O interstitial in amorphous InGaZnO4 (cooling rate 270 K/ps), at a site where it rests at charge 0 as a peroxide ion, with O bonded to Zn at 2.02 Å, Ga at 2.06 Å, and O bonded to Ga at 1.98 Å, Zn at 2.03 Å; r2SCAN (remark: a learned potential made the glass; not checked against measurements, and a related check on crystals missed; the RPA puts such levels lower in energy; one site in one model; includes a lasting rearrangement of the glass); (0/-2) transition level below the conduction band: 1.00 eV